First-principles data

CHGNet 0.3.0+D3(BJ) (machine-learned potential) predicts that W3MoSe8 (Imm2) (+0.5% biaxial strain in the (001) plane) has a volume per atom of 20.1 Å3/atom. PBEsol gives BiIn$_3$O$_6$ (#146) (-1% biaxial strain parallel to (11$\bar{2}$0)) a c-axis length of 14.59 Å, a ρ$_{calc}$ of 8.016 g/cm3, an average distance from each atom to its closest neighbor of 2.153 Å, a d$_{min}$(O–first shell) of 2.111 Å, a longest O–neighbour distance in the first coordination sphere of 2.438 Å and an ε$_⊥$ (normal to the (11$\bar{2}$0) plane) of 0.979 %.